According to r2SCAN meta-GGA, tetragonal ordered In₀.₄Ga₀.₄Al₀.₂Sb (#119) has a formation enthalpy of -0.23 eV atom⁻¹.
At the DFT-LDA level, tetragonal W₂RuNi intermetallic (#123) (remark: without LO-TO splitting) shows a maximum zone-center phonon frequency (no LO-TO splitting) of 242 cm-1.
At the BEEF-vdW level, rhombohedral palladium platinum selenide (Pd₂PtSe₆) (#148) shows a calculated band gap of 0.00 eV.
According to vdW-DF-cx, cubic indium mercury fluoride (InHgF₃) (#221) has an average electron effective mass of 0.83 m_0.
At the GGA-PBEsol level, RePt8 (I4/mmm) shows a volume of 15.0 Å³ per atom.
At the r2SCAN meta-GGA level, monoclinic ordered Ca₂Mg₀.₅Cd₀.₅Pd₂ (#12) shows a volume of 22.6 Å³ per atom.
According to r2SCAN meta-GGA, triclinic ordered AuAlSe₁.₅S₀.₅ (#1) has a formation enthalpy of -0.65 eV atom⁻¹.
At the r2SCAN meta-GGA level, cubic manganese rhodium silicide (MnRh₂Si) (#225) shows a frequency of the lowest Γ-point optical mode (negative values denote imaginary frequencies) of 201.9 cm-1.
At the r2SCAN meta-GGA level, rhombohedral lead magnesium tin telluride (Pb₃MgSnTe₅) (#160) (remark: without LO-TO splitting) shows a maximum zone-center phonon frequency (no LO-TO splitting) of 199 cm-1.
According to PET-OMAD-S (machine-learned potential), C54 TiGe₂ (remark: without LO-TO splitting) has a maximum zone-center phonon frequency (no LO-TO splitting) of 310 cm-1.
At the r2SCAN meta-GGA level, monoclinic InGaAl₂N₃As (#6) shows a formation enthalpy of -0.46 eV atom⁻¹.
At the r2SCAN meta-GGA level, orthorhombic CoRh₃Fe₂Ga₂ intermetallic (#69) shows a volume of 13.1 Å³ per atom.
According to GGA-PBEsol, cubic Cs₂HfBr₆ has a volume of 34.9 Å³ per atom.
According to GGA-PBEsol, tetragonal Sr₂CuInO₃S (#129) has a frequency of the lowest Γ-point optical mode (negative values denote imaginary frequencies) of -61.31 cm-1.
At the GGA-PBEsol level, Ca2PdGe (Amm2) shows a formation enthalpy of -0.66 eV atom⁻¹.
According to GGA-PBEsol, monoclinic AgAlSe₂O₈ (#12) has a static dielectric constant of 9.5.
At the r2SCAN meta-GGA level, Al2BP3 (P3m1) (-1% biaxial strain in the (0001) plane) shows a strain energy per atom of 2.395 meV atom⁻¹ and a mean in-plane stress (negative in compression) of -2.164 GPa.
At the GGA-PBEsol level, orthorhombic Ca₂Zn₂In intermetallic (#71) shows a volume of 23.5 Å³ per atom.
At the rVV10 level, trigonal ZrPtSe₃Te (#156) shows a calculated band gap of 0.00 eV.
At the r2SCAN meta-GGA level, hexagonal barium silicide (BaSi₂) (#186) (remark: doubtful) shows a phonon contribution to the basal-plane electrical resistivity at 300 K of 61.43 μΩ-cm, a c-axis electron-phonon resistivity at 300 K of 64.40 μΩ-cm, a λ_ep of 0.166 and an electron mean free path at 300 K of 12.90 nm.
At the r2SCAN meta-GGA level, tetragonal Hf₂ZrPt intermetallic (#123) shows a phonon contribution to the basal-plane electrical resistivity at 300 K of 38.24 μΩ-cm, a c-axis electron-phonon resistivity at 300 K of 55.49 μΩ-cm and an electron mean free path at 300 K of 3.257 nm.
According to GAM, hexagonal ordered RbZnAs₀.₅Sb₀.₅ (#187) (remark: without LO-TO splitting) has a maximum zone-center phonon frequency (no LO-TO splitting) of 186 cm-1.
At the MACE-MPA-0 (machine-learned potential) level, Ga7As4Sb3 (R3m) (at 2 GPa) (remark: without LO-TO splitting) shows a maximum zone-center phonon frequency (no LO-TO splitting) of 248 cm-1.
At the PBE0 level, tetradymite-type Bi₂Te₂Se (uniaxial [1-100] strain of -1.5%) shows a calculated direct band gap of 1.237 eV. When unstrained Bi2Te2Se (R-3m) is measured, the band gap is 0.29 eV (maximum of Bi2Te3-Bi2Se3 solid solutions, near this composition).